Computed values

According to r2SCAN with HSE06 band edges, the Gd/AlGaSb2(001) interface (remark: this method failed a lab check: a barrier's change between two contacts on one III–V crystal; this method failed a lab check: a barrier's change between two nitrides or other such compounds on Si or Ge; 4f levels left out) has an n-type Schottky barrier of 0.0182 eV and a p-type Schottky barrier of 0.830 eV.

At the r2SCAN+rVV10 with HSE06 band edges level, Ag(111) [Fm-3m] on LaAlO3(0001) [R-3c], lattice match 3 (remark: this method failed a lab check: a barrier's change between two metals on one substrate) shows an n-type Schottky barrier of 1.28 eV and a p-type Schottky barrier of 3.96 eV.

At the r2SCAN+rVV10 with HSE06 band edges level, P213 RhSi(100) on Fm-3m KBr(100) (remark: this method failed a lab check: a barrier's change between two metals on one substrate) shows an n-type Schottky barrier of 2.07 eV and a p-type Schottky barrier of 3.45 eV.

According to r2SCAN+rVV10 with HSE06 band edges, Fm-3m Pt(100) on Pa-3 MgSe2(100) (remark: this method failed a lab check: a barrier's change between two metals on one substrate) has an n-type Schottky barrier of 1.96 eV and a p-type Schottky barrier of 0.704 eV.

According to r2SCAN with HSE06 band edges, the Cu/InAs(110) interface (remark: this method failed a lab check: a barrier's change between two contacts on one III–V crystal; this method failed a lab check: a barrier's change between two nitrides or other such compounds on Si or Ge) has an n-type Schottky barrier of -0.485 eV and a p-type Schottky barrier of 0.735 eV. In experiments on Cu on InAs, the Schottky barrier for holes is 0.38 eV ((110) face, 80 K, p-type, atomically clean or etched surface).

At the r2SCAN+rVV10 with HSE06 band edges level, AlB2(0001) [P6/mmm] on La2Zr2O7(110) [Fd-3m] (remark: this method failed a lab check: a barrier's change between two metals on one substrate) shows an n-type Schottky barrier of 1.32 eV and a p-type Schottky barrier of 4.23 eV.

At the r2SCAN+rVV10 with HSE06 band edges level, P6222 NbGe2(0001) on R-3c Al2O3(0001) (remark: this method failed a lab check: a barrier's change between two metals on one substrate) shows an n-type Schottky barrier of 4.84 eV and a p-type Schottky barrier of 3.36 eV.

At the r2SCAN+rVV10 with HSE06 band edges level, a Cu(111) coating on wolframite-type InTaO4(010) shows an n-type Schottky barrier of 1.95 eV.

According to r2SCAN+rVV10 with HSE06 band edges, YH2(111) [Fm-3m] on SnS2(0001) [P-3m1] (remark: this method failed a lab check: a barrier's change between two metals on one substrate) has an n-type Schottky barrier of 0.499 eV and a p-type Schottky barrier of 1.78 eV.

At the r2SCAN+rVV10 with HSE06 band edges level, Hf3AlN(001) [Cmcm] on BiTaO4(010) [Pnna] (remark: this method failed a lab check: a barrier's change between two metals on one substrate) shows an n-type Schottky barrier of 0.147 eV and a p-type Schottky barrier of 4.07 eV.

According to r2SCAN+rVV10 with HSE06 band edges, Au(100) [Fm-3m] on KO(111) [Cmce], lattice match 3 (remark: this method failed a lab check: a barrier's change between two metals on one substrate) has an n-type Schottky barrier of 3.31 eV and a p-type Schottky barrier of 0.926 eV.

At the r2SCAN+rVV10 with HSE06 band edges level, Ta(111) [Im-3m] on Al2O3(0001) [R-3c] (remark: this method failed a lab check: a barrier's change between two metals on one substrate) shows an n-type Schottky barrier of 3.61 eV and a p-type Schottky barrier of 4.58 eV.

At the r2SCAN+rVV10 with HSE06 band edges level, Pm-3m LuPd(110) on Ama2 Sr2SnS4(100), fit 2 (remark: this method failed a lab check: a barrier's change between two metals on one substrate) shows an n-type Schottky barrier of 0.818 eV and a p-type Schottky barrier of 2.77 eV.

According to r2SCAN+rVV10 with HSE06 band edges, monolayer Sb2Te3 on Au(111) (remark: this method failed a lab check: a barrier's change between two contacts, against spectra) has an n-type Schottky barrier of -0.0851 eV and a p-type Schottky barrier of 0.819 eV.

According to r2SCAN+rVV10 with HSE06 band edges, I4/mmm WSi2(001) on P63cm GdInO3(10-10) (remark: this method failed a lab check: a barrier's change between two metals on one substrate; 4f levels left out) has an n-type Schottky barrier of 0.395 eV and a p-type Schottky barrier of 3.15 eV.

According to r2SCAN+rVV10 with HSE06 band edges, Mo2N(100) [I4_1/amd] on GeSe(100) [Pnma] (remark: this method failed a lab check: a barrier's change between two metals on one substrate) has an n-type Schottky barrier of 0.408 eV and a p-type Schottky barrier of 0.924 eV.

At the r2SCAN+rVV10 with HSE06 band edges level, MgAu(111) [Pm-3m] on LaNbO4(22-1) [C2/c] (remark: this method failed a lab check: a barrier's change between two metals on one substrate) shows an n-type Schottky barrier of 0.552 eV and a p-type Schottky barrier of 4.71 eV.

According to r2SCAN+rVV10 with HSE06 band edges, single-layer arsenene on a TiSe2 electrode (remark: this method failed a lab check: a barrier's change between two contacts, against spectra) has an n-type Schottky barrier of 1.67 eV and a p-type Schottky barrier of 0.432 eV.

According to r2SCAN+rVV10 with HSE06 band edges, PrCd(110) [Pm-3m] on SrTiO3(110) [Pm-3m] (remark: this method failed a lab check: a barrier's change between two metals on one substrate; 4f levels left out) has an n-type Schottky barrier of 0.0677 eV and a p-type Schottky barrier of 3.27 eV.

According to r2SCAN+rVV10 with HSE06 band edges, Au(111) [Fm-3m] on BaO2(001) [I4/mmm] (remark: this method failed a lab check: a barrier's change between two metals on one substrate) has an n-type Schottky barrier of 2.51 eV and a p-type Schottky barrier of 1.34 eV.

At the r2SCAN+rVV10 with HSE06 band edges level, TiN(100) [Fm-3m] on KZnF3(100) [Pm-3m], lattice match 2 (remark: this method failed a lab check: a barrier's change between two metals on one substrate) shows an n-type Schottky barrier of 1.13 eV and a p-type Schottky barrier of 5.24 eV.

According to r2SCAN+rVV10 with HSE06 band edges, V(110) [Im-3m] on CuInSe2(101) [I-42d], lattice match 2 (remark: this method failed a lab check: a barrier's change between two metals on one substrate) has an n-type Schottky barrier of -0.0242 eV and a p-type Schottky barrier of 0.766 eV.

At the r2SCAN+rVV10 with HSE06 band edges level, Fm-3m Au(111) on Ibam SiS2(010) (remark: this method failed a lab check: a barrier's change between two metals on one substrate) shows an n-type Schottky barrier of 1.47 eV and a p-type Schottky barrier of 2.41 eV.

At the r2SCAN+rVV10 with HSE06 band edges level, ZrN(100) [Fm-3m] on K2PtS2(013) [Immm], lattice match 2 (remark: this method failed a lab check: a barrier's change between two metals on one substrate) shows an n-type Schottky barrier of 0.434 eV and a p-type Schottky barrier of 1.97 eV.

According to r2SCAN+rVV10 with HSE06 band edges, NiSb(0001) [P6_3/mmc] on GaAs(110) [F-43m], lattice match 4 (remark: this method failed a lab check: a barrier's change between two metals on one substrate) has an n-type Schottky barrier of 0.840 eV and a p-type Schottky barrier of 0.466 eV.

At the r2SCAN+rVV10 with HSE06 band edges level, monolayer SnS on Al(111) (remark: this method failed a lab check: a barrier's change between two contacts, against spectra) shows an n-type Schottky barrier of 0.838 eV and a p-type Schottky barrier of 1.30 eV.

According to r2SCAN+rVV10 with HSE06 band edges, Fm-3m Ag(111) on Pnma LaFeO3(110), fit 3 (remark: this method failed a lab check: a barrier's change between two metals on one substrate) has an n-type Schottky barrier of 1.33 eV and a p-type Schottky barrier of 2.33 eV.

At the r2SCAN+rVV10 with HSE06 band edges level, Im-3m Nb(110) on R-3c NdAlO3(10-14) (remark: this method failed a lab check: a barrier's change between two metals on one substrate; 4f levels left out) shows an n-type Schottky barrier of 1.40 eV and a p-type Schottky barrier of 4.28 eV.

According to r2SCAN+rVV10 with HSE06 band edges, I4/m Ti5Se4(100) on P63mc AlN(10-10), fit 2 (remark: this method failed a lab check: a barrier's change between two metals on one substrate) has an n-type Schottky barrier of 2.68 eV and a p-type Schottky barrier of 2.97 eV.

According to r2SCAN+rVV10 with HSE06 band edges, a Rh(111) coating on monoclinic tungsten trioxide-type WO3(010) has an n-type Schottky barrier of 0.105 eV.

At the r2SCAN+rVV10 with HSE06 band edges level, Pb(100) [Fm-3m] on Ca2Ge(001) [Pnma] (remark: this method failed a lab check: a barrier's change between two metals on one substrate) shows an n-type Schottky barrier of 0.681 eV and a p-type Schottky barrier of 0.0138 eV.

According to r2SCAN+rVV10 with HSE06 band edges, Fm-3m Ag(111) on R-3m KLaO2(0001) (remark: this method failed a lab check: a barrier's change between two metals on one substrate) has an n-type Schottky barrier of 4.43 eV and a p-type Schottky barrier of 0.702 eV.